Simulation summary

At the a calculation of effective masses (r2SCAN on HSE06's structure, without spin-orbit coupling) level, Ba4Hf3PoO12 (space group I4/m) shows a mean hole mass in r2SCAN of 0.68 mₑ, a density-of-states mass of the electrons of 1.42 mₑ, an electron mass in the lightest direction of 0.38 mₑ, an electrons' distance to the next band at their edge of 0.50 eV, a density-of-states mass of the holes of 2.00 mₑ and a hole mass in the lightest direction of 0.47 mₑ.